DFT results

Calculations on calcium chloride [Fm3̄m] with HSEsol yield a computed band gap of 6.17 eV. In experiments on CaCl2 (Pnnm), the band gap is 10.5 eV (single crystal, XPS and quantum yield). Calculations on a neutral O vacancy (site 3 of 3) in NbTi3O8 [Cmmm] (24-atom cell, from the pure elements) with PBEsol yield a defect formation energy of 5.37 eV.